ScPdCoIn [F-43m] / r²SCAN / magnetic moment per atom 0.30 Bohr magnetons per atom
HfAsBi [P4/nmm] / HSE / mean atomic volume 23.7 Å3/atom
ordered Zn0.5Cd0.5Se [P-4m2] / GGA-PBEsol (remark: without LO-TO splitting) / highest-frequency Γ mode without LO–TO splitting 218 cm^-1
Ir4Cu3 [R3] / GGA-PBEsol / lowest q = 0 optical phonon frequency ν_opt (minus sign if imaginary) 101.7 cm^-1
ordered Cd0.25Mg0.75S0.5Te0.5 [Pm] / LMBJ (remark: doubtful) / directionally averaged hole effective mass (harmonic mean) 0.562 m₀
ScBiO3 [R-3], at 2 GPa / r²SCAN / lowest q = 0 optical phonon frequency ν_opt (minus sign if imaginary) 105.5 cm^-1 / mean electronic dielectric constant ε∞ 5.609 / directionally averaged long-wavelength refractive index 2.368 / ne − no -0.027
Cs3Rb2CuSb2 [R-3m], shear strain of +3% between the [0001] and [11-20] directions / r²SCAN / static k value 12.7
AuCu4Sn3 [Pmm2] / LDA / mean atomic volume 17.2 Å3/atom